First-principles data

Crystal & Case & Theory & Remark & Result \\
\hline
a-In–Ga–Zn–O with cation ratio In:Ga:Zn = 2:2:1 & O atom (bonded to 1 In, 1 Ga and 1 Zn; 3.80 Å from the defect) at interstitial H (charge -1; as a hydroxyl; nearest metals Ga at 2.4 Å, In at 2.6 Å, In at 2.6 Å, In at 2.6 Å and In at 2.9 Å) & HSE06 on r2SCAN geometries & such values missed their lab check; a learned potential made the glass; it may ionize in a larger cell; metals trap two of the electrons, and in HSE06 such forms are almost never as stable as charge +1 & quadrupole coupling C_Q of ¹⁷O 6.21 MHz \\
c-silicon & Al–O defect pair ($\mathrm{Al_{Si}}$–$\mathrm{O_{i}}$), C2v-symmetric defect, net charge +1 & HSE06 at r2SCAN's lattice & - & bond length O-Al (at the defect, 64-site cell, one k-point) 1.795 Å \\
SiH$_4$ on 1 ML H-capped 4H-SiC(0001) (one H atop each top Si) & undissociated, 1.02 molecules/nm² & RPBE-D3//r2SCAN+rVV10 & not checked against measurements & adsorption energy (negative if bound) -0.15 eV \\
gaseous WO2I & name: iododioxotungsten & PBE0-D3(BJ)//ωB97X-D3(BJ) & not checked against measurements; probably a little low, as the bonds to iodine come out too short & vertical electron affinity 2.26 eV; anion vertical detachment energy 2.57 eV \\
wurtzite AlN with B on 25% of the cation sites, with the dopants filling whole columns along c & stress-free, Al36B12N48 cell & PBEsol & not checked against measurements & lattice constant a 2.985 Å; lattice constant c 4.758 Å \\
the gas-phase dissociative electron attachment e⁻ + As(NMe2)3 → As(NMe2)2 + NMe2⁻ & - & PBE0-D3(BJ)//ωB97X-D3(BJ) & not checked against measurements & thermochemical threshold energy at 0 K 1.91 eV \\
monoclinic gallium(III) oxide & C–N defect pair ($\mathrm{C_{O}}$–$\mathrm{N_{O}}$), charge 0, spin 1/2, on the O site with 3 Ga at a mean 1.87 Å and the O site with 3 Ga at a mean 1.87 Å, about Cs symmetry, nucleus: Ga with 4 O at 1.84 to 1.87 Å, 4.75 Å from the atom with the most spin, mean of 2 alike & PBEsol on HSE06 geometries & this charge is never the stable one & quadrupole coupling eQVzz/h of ⁶⁹Ga 15.1 MHz; net spin on the atom (in its Voronoi cell) 0.003 electrons \\
bare W(110) & ordered monolayer of the alkyne C20H38 (R-C≡CH → RCC* + ½ H2, R = octadecyl), 4.72 molecules per nm², 1 per cell & rev-vdW-DF2 & not checked against measurements & reaction energy per molecule (from the uncoated surface and the gas, negative if favourable) -5.16 eV; reaction energy per area (from the uncoated surface and the gas, negative if favourable) -24.4 eV/nm²; work function of the uncoated surface 5.07 eV \\